Calculated properties

Task: estimate the HSE06 on r²SCAN+rVV10 geometries result for HfO$_{2}$ + 3.12 at.% Ba (cation basis), orthorhombic Pbca, antipolar, with 1.56% of O sites empty to balance the dopant charge (+3% biaxial strain relative to the polar phase's (111) plane, lowest-energy orientation for this phase, one Hf$_{31}$BaO$_{63}$ SQS cell) (remark: not checked against measurements).
Answer: theoretical band gap (counting any defect levels) 5.74 eV

Q: What does HSE06 on r²SCAN+rVV10 geometries give for rutile TiO$_{2}$ with 1 Ti replaced by Zn and 1 by W in a supercell of 8 formula units (most stable ordering identified (Cm), optimized at zero stress) (remark: not checked against measurements; functionals give different space groups)?
A: The theoretical band gap is 3.49 eV.

Q: What does HSE06 on r²SCAN+rVV10 geometries give for Lu,Nb-codoped polar orthorhombic ZrO$_{2}$ (Pca2₁) with 3.12% Lu and 3.12% Nb on the cation sites (σ = 0, single SQS configuration, Zr$_{30}$LuNbO$_{64}$) (remark: not checked against measurements)?
A: The theoretical band gap (counting any defect levels) is 4.66 eV.

Task: estimate the HSE06 on r²SCAN+rVV10 geometries result for wurtzite AlN with substitutional Hf (8.33% of cations) and substitutional C (8.33% of anions) (fully relaxed, one Al$_{44}$Hf$_{4}$C$_{4}$N$_{44}$ SQS, uniform switching through the layered hexagonal (P6_3/mmc) structure).
Answer: theoretical band gap (at the transition state) 3.48 eV

Q: What does HSE06 give for wurtzite-type BeO with magnesium substituted on 4.17% of the cation sites (σ = 0, single SQS configuration, Be$_{46}$Mg$_{2}$O$_{48}$) (remark: this method missed its lab check)?
A: The theoretical band gap (counting any defect levels) is 9.23 eV.

Q: What does r2SCAN give for Gd,F-codoped monoclinic HfO$_{2}$ (P21/c) with Gd on 3.12% of cation sites and F on 1.56% of anion sites (σ = 0, single SQS configuration, Hf$_{31}$GdO$_{63}$F) (remark: not checked against measurements; 4f levels left out)?
A: The theoretical band gap (counting any defect levels) is 4.62 eV.

Task: estimate the HSE06 on r²SCAN+rVV10 geometries result for Mo-doped monoclinic HfO$_{2}$ (P21/c) with 6.25% of cation sites doped and charge-compensating cation vacancies on 3.12% of cation sites (σ = 0, single SQS configuration, Hf$_{29}$Mo$_{2}$O$_{64}$) (remark: not checked against measurements).
Answer: theoretical band gap (counting any defect levels) 3.01 eV

Task: estimate the HSE06 on r²SCAN+rVV10 geometries result for tetragonal (P42/nmc) Hf$_{0.5}$Zr$_{0.5}$O$_{2}$:Ba with Ba at a cation-site fraction of 6.25% and compensating V_O at an O-site fraction of 3.12% (+2% biaxial strain relative to the polar phase's (001) plane, lowest-energy orientation for this phase, one Hf$_{15}$Zr$_{15}$Ba$_{2}$O$_{62}$ SQS cell) (remark: not checked against measurements; the tetragonal cell is distorted, and is tetragonal only on average).
Answer: theoretical band gap (counting any defect levels) 5.56 eV

Q: What does r²SCAN+rVV10 give for a 180° ferroelectric domain wall lying in the (11-20) plane of wurtzite InN (armchair-type inversion domain boundary, (0001) biaxial strain +2%) (remark: not checked against measurements; one structure has almost no gap; small changes of the gap are unreliable)?
A: The theoretical band gap (of a single domain, on the supercell's k-mesh) is 0.12 eV, the theoretical band gap (with the walls, on the supercell's k-mesh) is 0.01 eV, the valence band edge relative to a single domain's is 0.08 eV and the conduction band edge relative to a single domain's is -0.03 eV.

Q: What does HSE06 on r²SCAN+rVV10 geometries give for ZrO$_{2}$:Ti (6.25 cat%) in the monoclinic P21/c phase (-1% biaxial strain relative to the polar phase's (111) plane, lowest-energy orientation for this phase, one Zr$_{30}$Ti$_{2}$O$_{64}$ SQS cell) (remark: not checked against measurements; the monoclinic phase is strongly distorted)?
A: The theoretical band gap (counting any defect levels) is 5.08 eV.

Q: What does r2SCAN give for Hf$_{0.5}$Zr$_{0.5}$O$_{2}$ + 6.25 at.% Al (cation basis), orthorhombic Pbca, antipolar, with 1.56% of O sites empty to balance the dopant charge (0% biaxial strain relative to the polar phase's (111) plane, lowest-energy orientation for this phase, one Hf$_{15}$Zr$_{15}$Al$_{2}$O$_{63}$ SQS cell) (remark: not checked against measurements)?
A: The theoretical band gap (counting any defect levels) is 4.23 eV.

Task: estimate the HSE06 on r²SCAN+rVV10 geometries result for HfO$_{2}$ in the antipolar Pbca structure, dual-substituted on the cation sublattice with 6.25% Sc and 6.25% Ta (σ = 0, single SQS configuration, Hf$_{28}$Sc$_{2}$Ta$_{2}$O$_{64}$) (remark: not checked against measurements).
Answer: theoretical band gap (counting any defect levels) 5.40 eV

Q: What does HSE06 on r²SCAN+rVV10 geometries give for Hf$_{0.25}$Zr$_{0.75}$O$_{2}$:Ce (Pca2₁, Ce on 3.12% of cation sites) (zero stress, single Zr$_{24}$Hf$_{7}$CeO$_{64}$ SQS, lowest-energy unconstrained switching path found, 32 f.u. reversed)?
A: The theoretical band gap (at the transition state) is 4.13 eV.

Task: estimate the HSE06 on r²SCAN+rVV10 geometries result for polar Pca2₁ Hf$_{0.5}$Zr$_{0.5}$O$_{2}$ containing Ga on 6.25% of cation sites together with compensating O-site vacancies on 1.56% of O sites (-1% biaxial strain relative to the polar phase's (001) plane, lowest-energy orientation for this phase, one Hf$_{15}$Zr$_{15}$Ga$_{2}$O$_{63}$ SQS cell) (remark: not checked against measurements).
Answer: theoretical band gap (counting any defect levels) 5.21 eV

Q: What does r²SCAN+rVV10 give for gallium-doped Al$_{0.67}$Sc$_{0.33}$N, rocksalt phase, doping level 16.7% of cation sites (σ = 0, single SQS configuration, Al$_{24}$Sc$_{16}$Ga$_{8}$N$_{48}$) (remark: the same calculation in HSE06 missed its lab check)?
A: The theoretical band gap (counting any defect levels) is 1.88 eV.

Task: estimate the HSE06 on r²SCAN+rVV10 geometries result for polar Pca2₁ Hf$_{0.5}$Zr$_{0.5}$O$_{2}$ containing Gd on 6.25% of cation sites together with compensating O-site vacancies on 1.56% of O sites ((001) thin film, +3% epitaxial strain, one Hf$_{15}$Zr$_{15}$Gd$_{2}$O$_{63}$ SQS supercell, lowest unconstrained path found for ferroelectric switching of 32 f.u.) (remark: 4f levels left out).
Answer: theoretical band gap (at the transition state) 4.91 eV